We ran SOGGA on a (100) film of BaCoSi2 (about 10 Å thick (on the ordered crystal's own axes)) and found that its density of states within about 0.2 eV of the Fermi level is 0.820 states/eV per atom. When the (001) surface of Ti2Ni3 in Cmcm (6.4 Å film) is calculated with PBEsol, the density of states within about 0.2 eV of the Fermi level is 0.883 states/eV per atom. We ran r²SCAN+rVV10 on the (100) surface of V4NiGa in Cmmm (5.9 Å film) and found that its density of states within about 0.2 eV of the Fermi level is 1.024 states/eV per atom. We ran r2SCAN on the (0001) surface of Ta2Co3Au2 in R-3m (19.9 Å film) (remark: doubtful: the cells may be in different spin or electronic states, so their differences needn't come from the stated change) and found that its density of states within about 0.2 eV of the Fermi level is 0.746 states/eV per atom. When a (100) slab of Ti₂Ag₃ in No. 129 (t_film = 6.7 Å) is calculated with PBEsol, the density of states within about 0.2 eV of the Fermi level is 1.020 states/eV per atom, the spin polarisation near the Fermi level is 2.34 % and the largest spin moment on one atom is 1.190 μB. We ran PBEsol on a thin film exposing the (112̄0) face of TiAuAl (roughly 11 angstroms thick) and found that its density of states within about 0.2 eV of the Fermi level is 1.065 states/eV per atom. We ran LDA on FeCo₄Ni₂ in No. 160 and found that its density of states within about 0.2 eV of the Fermi level is 1.270 states/eV per atom, its spin polarisation near the Fermi level is -43.85 % and its largest spin moment on one atom is 2.072 μB. When a (112̄0) slab of Au₅In₂Sb₂ in No. 164 (t_film = 6.1 Å) is calculated with r2SCAN, the density of states within about 0.2 eV of the Fermi level is 0.347 states/eV per atom.